Computed values

Compound  Symmetry  System  Method  Surface energy [J/m²]
ScZr3In3  P63/m  (0001) surface, 9.8 Å film  DFT (PBEsol)  1.31